Simulation summary

- Zn3CTe in P3m1, on the lattice of Zn3CSe: DFT (PBEsol) density of states within about 0.2 eV of the Fermi level 0.171 states/eV per atom
- Tl₄Pt in No. 229, at a pressure of 4 GPa: r2SCAN meta-GGA density of states within about 0.2 eV of the Fermi level 0.549 states/eV per atom
- PbSi3C4 in R3m: DFT (PBEsol) density of states within about 0.2 eV of the Fermi level 0.291 states/eV per atom
- MoTiSr₂O₆ in No. 87: DFT-LDA density of states within about 0.2 eV of the Fermi level 0.315 states/eV per atom, largest spin moment on one atom 0.000 μB